First-principles data

HISS predicts that a neutral vacancy on the Ag sublattice (site 1 of 2) in Ag2CuSiS4 (space group I-4) (32-atom cell) (remark: doubtful: the average over energy may be far from the value at the Fermi level itself, and can even change the other way) has a density of states within about 0.4 eV of the Fermi level of 0.515 states/eV per atom.
DFT-PBEsol gives plutonium trihydride (space group P6_3/mmc) (remark: not the ground state) a density of states within about 0.4 eV of the Fermi level of 1.308 states/eV per atom, a spin polarisation near the Fermi level of 96.77 % and a largest spin moment on one atom of 3.946 μB.
TM predicts that Nb5Ge2Sb (space group Fmmm) has a density of states within about 0.4 eV of the Fermi level of 0.576 states/eV per atom.
DFT-PBEsol gives a neutral Sb interstitial in Sc10Sb3As3 (space group P-62m) (32-atom cell) a density of states within about 0.4 eV of the Fermi level of 0.779 states/eV per atom.
DFT-PBEsol gives a neutral vacancy on the Zr sublattice in Hf2ZrIrAu2Al3 (space group Amm2) (36-atom cell) a density of states within about 0.4 eV of the Fermi level of 0.590 states/eV per atom.
DFT (r2SCAN) predicts that ZrCoSi (space group P4/nmm) has a density of states within about 0.4 eV of the Fermi level of 0.637 states/eV per atom.
DFT (r2SCAN) gives a neutral vacancy on the Pt sublattice in PtAgF6 (space group R-3) (32-atom cell) a density of states within about 0.4 eV of the Fermi level of 0.798 states/eV per atom.
r²SCAN+SOC predicts that an Au substitutional on Pt in SrPt2GaAl (space group I-4m2) (1 in 10) has a density of states within about 0.4 eV of the Fermi level of 0.438 states/eV per atom.